Simulation summary

formula; functional; remark; result
exchange reaction Al(CH₃)₂Cl(g) + AlH(CH₃)₂(g) → AlH(CH₃)Cl(g) + Al(CH₃)₃(g); collision-limit rate theory on CCSD(T)//ωB97X-D3(BJ); "not checked against measurements; no saddle was found, and the real rate may be far lower; the pair may be trapped as a complex"; "log10 of an upper bound on the rate constant in cm³ molecule⁻¹ s⁻¹ (100 °C, high-pressure limit) -10.4; log10 of an upper bound on the rate constant in cm³ molecule⁻¹ s⁻¹ (200 °C, high-pressure limit) -10.2; log10 of an upper bound on the rate constant in cm³ molecule⁻¹ s⁻¹ (300 °C, high-pressure limit) -10.1; log10 of an upper bound on the rate constant in cm³ molecule⁻¹ s⁻¹ (400 °C, high-pressure limit) -10.0"
a single W adatom at a B step (with a triangular microfacet) of Pt(111); transition-state theory on r²SCAN+rVV10 with PBEsol's prefactor; "this method missed its lab check on barriers; the adatom is metastable, as it's lower once it enters or rearranges the surface; the slab's magnetism may be an artefact; the prefactor is assumed, and may be tenfold off; only a scale, as the barrier is under 3 kT"; rate per path of descending the step by exchange (400 °C) 2.1e+11 s⁻¹